Calculated properties

Compound; Space group; Case; Functional; Result; measured
cubic BaCl2; Fm-3m; -; PBE; "density 3.434 g/cm³; mean nearest-neighbour (NN) spacing 3.198 angstrom; unit-cell edge length a 7.385 angstrom; average distance from Ba to its 8 nearest neighbors 3.198 angstrom"; "a = 7.6 Å (cubic high-temperature, above 920 C); BaCl2 (Pnma): density 3.9 g/cm³ (298 K)"
ZnCdTi2C2Se2; Pmm2; 1 + 1 superlattice; PBE+SOC; density of electronic states g(E) within roughly 0.4 eV on either side of the Fermi level 0.163 states/eV per atom; -